Formula; System; Method; Remark; Result
bare Mo(110) surface; "C atom (in C2H4; bonded to 2 H and C, and to 2 Mo of the surface) of the adsorbed product of the step Et* → CH2=CH2* + H* (earlier: Et is adsorbed alone), at a coverage of 0.89/nm²"; r2SCAN ΔSCF on r2SCAN+rVV10 geometries; "not checked against measurements; the product may have lower forms"; "binding-energy shift ΔEB of the C 1s level from that of C bound to 3 H and one C in gaseous C2H6 after addition of the adsorbate-free surface's work function φ -2.12 eV; C 1s core-level shift in the initial-state approximation (referenced to C bonded to 3 H and C in gas-phase C2H6, with the pre-adsorption work function added) 1.74 eV; ΔBE_final-state(C 1s) relative to C bonded to 3 H and C in C2H6(g) after adding Φ of the adsorbate-free surface -3.86 eV"
H-terminated Si(100)-(2×1), one H per dimer atom; "etch step H2O2(g) → H2O (near the surface, with no covalent bond to it) + O (on its neighbour Si and the site's own Si), with the surface's Si-Si (the named bond) parted (the first reaction of H2O2 near the Si-Si back bond of (*Si)2Si(OH)2; once the site has reacted with 1 H2O), cell area 1.18 nm²"; HSE06-D3(BJ)//r2SCAN+rVV10 with a ωB97M-V cluster correction; "r2SCAN+rVV10 missed its lab check on barriers; another bond may react more easily"; "energy barrier from the adsorbed state 1.19 eV; relative energy of the transition state, with the separated reactants as zero 0.64 eV; reverse activation energy 6.54 eV"
gas-phase formation of Ga(HCOO)F2 and HF from GaF3 and HCOOH by protonolysis; -; ωB97X-D3(BJ); -; "entropy of reaction at 298 K and 1 bar -26.7 J/(mol K); ΣZPE(products) − ΣZPE(reactants) -5.5 kJ/mol"
gas-phase ion-pair formation e⁻ + PMe2 → PMe⁺ + CH3⁻ + e⁻; -; CCSD(T)//ωB97X-D3(BJ); not checked against measurements; thermochemical threshold at 0 K 11.67 eV
interstitial hydrogen near the interfaces of Si3N4 with the two polar faces of Al0.25Ga0.75N; 5.0 Å into the amorphous Si3N4 from interface 1, the metal face, (0001), of Al0.25Ga0.75N against Si3N4, bonded to 1 N at charge +1, bonded to 1 Si at charge -1; HISS; "one site in one model; its depth differs with its charge; the same calculation in HSE06 missed its lab check"; effective correlation energy U for defect charge q = 0 -3.52 eV
a-HfO2 slab with 6.7 surface OH per nm²; "reaction [C5H9O2]* + HfCp(NMe2)3 → NMe2* + [C5H9O2]Hf(C5H5)(NMe2)2* (HfCp(NMe2)3 = (cyclopentadienyl)tris(dimethylamido)hafnium) at a full inhibitor layer of pivalic acid (bound by tBuCOOH + OH* → C5H9O2* + H2O; 3.3 per nm²), less one molecule per cell,, supercell area of 1.19 nm²"; r2SCAN+rVV10; "not checked against measurements; a product has no bond to the surface, and might desorb; one patch of a glass that a learned potential made"; adsorbed-product state energy with respect to the isolated reactants -0.85 eV
α-quartz SiO2(0001) (9.7 geminal silanols per nm²) with adsorbed SiF2; molecular adsorption, coverage 0.70 nm⁻²; r2SCAN+rVV10; -; "shortest bond length between an Si atom of the adsorbate and an O atom of the surface 2.04 Å; min. d(H···F), H-bond with surface O-H as the donor 1.71 Å; maximum change in Si–F bond length upon adsorption 0.064 Å"
amorphous InGaZnO4 (cooled at 3 K/ps); "O atom (bonded to 2 Ga and 2 Zn; to 2 Ga and 1 Zn without the defect; 2.20 Å from the defect) at an O vacancy (charge 0; the missing O was bonded to 2 Ga and 1 Zn; nearest metals Zn at 1.4 Å, Ga at 1.6 Å, Ga at 2.6 Å, Ga at 3.2 Å and Zn at 3.5 Å)"; r2SCAN; "not checked against measurements; a learned potential made the glass; with the core hole its sign may differ"; "O 1s binding energy shift without final-state effects, relative to the O average in the defect-free film -0.30 eV; initial-state O 1s core-level shift (CLS) from the same atom's binding energy in the pristine structure -0.11 eV"